BaZrN2 (space group Pna21) | r²SCAN | bulk modulus 85 GPa